{"compound": "HP-Bi₂O₃", "space_group": "P31c", "method": "r2SCAN", "percent change of axes for 1 percent of volume (a)": 0.33, "percent change of axes for 1 percent of volume (c)": 0.34}
{"compound": "AlSrSiH", "space_group": "P3m1", "method": "r2SCAN", "percent change of axes for 1 percent of volume (a)": 0.21, "percent change of axes for 1 percent of volume (c)": 0.59}
{"compound": "2H-WS2", "space_group": "P63/mmc", "method": "r²SCAN+rVV10", "percent change of axes for 1 percent of volume (a)": 0.07, "percent change of axes for 1 percent of volume (c)": 0.86}
{"compound": "β-ZnP₂", "space_group": "P2₁/c", "method": "r2SCAN", "percent change of axes for 1 percent of volume (a)": 0.29, "percent change of axes for 1 percent of volume (b)": 0.36, "percent change of axes for 1 percent of volume (c)": 0.35}
{"compound": "Au₃BaGe", "space_group": "P4/nmm", "method": "r2SCAN", "percent change of axes for 1 percent of volume (a)": 0.43, "percent change of axes for 1 percent of volume (c)": 0.13}
{"compound": "pyrophanite (TiMnO₃)", "space_group": "R3̄", "method": "r²SCAN+U", "percent change of axes for 1 percent of volume (a)": 0.26, "percent change of axes for 1 percent of volume (c)": 0.48}
{"compound": "InMnO₃", "space_group": "P6₃/mmc", "method": "r²SCAN+U", "remark": "In frozen waves, with the same functional and other k-points, the mode nearest to the one at 305 cm⁻¹ lies at 318, so that frequency is doubtful", "percent change of axes for 1 percent of volume (a)": 0.34, "percent change of axes for 1 percent of volume (c)": 0.32}
{"compound": "TiNiSi-type SnPtLa", "space_group": "Pnma", "method": "r2SCAN", "percent change of axes for 1 percent of volume (a)": 0.45, "percent change of axes for 1 percent of volume (b)": 0.32, "percent change of axes for 1 percent of volume (c)": 0.24}
{"compound": "NiAs-type TiS", "method": "r2SCAN", "percent change of axes for 1 percent of volume (a)": 0.41, "percent change of axes for 1 percent of volume (c)": 0.18}
{"compound": "La2SiO5", "space_group": "C2/c", "method": "r2SCAN", "percent change of axes for 1 percent of volume (a)": 0.37, "percent change of axes for 1 percent of volume (b)": 0.43, "percent change of axes for 1 percent of volume (c)": 0.31}
{"compound": "CuLaOS", "space_group": "P4/nmm", "method": "r2SCAN", "percent change of axes for 1 percent of volume (a)": 0.26, "percent change of axes for 1 percent of volume (c)": 0.49}
{"compound": "tetragonal NaBH₄", "space_group": "P4₂/nmc", "method": "r2SCAN", "percent change of axes for 1 percent of volume (a)": 0.36, "percent change of axes for 1 percent of volume (c)": 0.27}
{"compound": "InAsTe₃", "space_group": "P2₁/m", "method": "r²SCAN+rVV10", "percent change of axes for 1 percent of volume (a)": 0.22, "percent change of axes for 1 percent of volume (b)": 0.14, "percent change of axes for 1 percent of volume (c)": 0.64}
{"compound": "Au₃AsS₃", "space_group": "R3c", "method": "r2SCAN", "percent change of axes for 1 percent of volume (a)": 0.32, "percent change of axes for 1 percent of volume (c)": 0.36}
{"compound": "Ca₁₁Si₄O₁₈S", "space_group": "I4/mmm", "method": "r2SCAN", "percent change of axes for 1 percent of volume (a)": 0.35, "percent change of axes for 1 percent of volume (c)": 0.30}
{"compound": "VNaRb₂F₆", "space_group": "R3̄m", "method": "r²SCAN+U", "percent change of axes for 1 percent of volume (a)": 0.33, "percent change of axes for 1 percent of volume (c)": 0.33}